At the PBEsol level, the band of the Si-O stretch of OH bonded to Si (mixed with the motion of the slab's own bonds; 3 modes per cell) at the reacting site after the step Y-O-H* + HfCl4 → Y-O-HfCl3* + HCl (earlier: YCp3 binds at O-H and loses Cp as CpH, then H2O replaces the grafted group's Cp with OH, releasing CpH (twice)) on low-cristobalite SiO2(101) (single-silanol coverage: 4.9 nm⁻²) (in-plane cell area of 1.6 nm²) (remark: not checked against measurements; another conformer than in r2SCAN+rVV10; one OH had gained or lost an atom beforehand, which the equation doesn't show; the product may have lower forms; rough, from few k-points) shows an in-plane IR intensity per cell (x + y) of 200 km/mol.